{"compound": "diamond cubic silicon", "space_group": "No. 227", "system": "substitutional Zn atom neighboring a substitutional S atom (ZnSi–SSi), μ_tot(q = +1) = 1 μB, μ_tot(q = 0) = 0 μB", "method": "HISS", "remark": "from an extrapolated curve; such barriers missed their lab check, and real ones can be far lower", "electron capture barrier Eb (classical, CCD, initial charge state q = +1) [eV]": 1.31}